Calculated properties

Formula & Case & Theory & Remark & Zn 1s BE shift (initial state only) vs. mean Zn BE of the defect-free film [eV] & ΔE_B(Zn 1s, initial state) with respect to the same site in the defect-free cell [eV] \\
\hline
amorphous-phase InGaZnO4 & Zn atom (bonded to 4 O; 2.74 Å from the defect) at interstitial H (charge -1; as H on metal; nearest metals In at 1.8 Å, In at 2.0 Å, Ga at 2.7 Å, Zn at 2.7 Å and Zn at 3.0 Å) & DFT (r2SCAN) & not checked against measurements; a learned potential made the glass; usually not the lowest form at this charge; includes a lasting rearrangement of the glass; without the cell's charged background, about 0.2 eV higher per unit of positive charge; with the core hole its sign may differ & 0.10 & 0.07 \\